DFT results

Formula	Space group	System	Theory	Substitution energy E_sub [eV]
rhombohedral La2Pd6B	No. 166	C_{B}, 1/4 substitution	r²SCAN	2.22